DFT results

compound, system, method, remark, lowest-energy charge state when the Fermi level lies at the monolayer WSe2 valence-band edge [e], equilibrium charge state (EF at the 1L-WSe2 CBM) [e]
interstitial H near the interface of amorphous HfO2 on monolayer WSe2, "6.7 Å into the amorphous HfO2 from interface 2, bonded to 1 O at charge +1, bonded to 2 Hf at charge -1", r²SCAN+rVV10, one site in one model; shallow levels aren't counted, 1, -1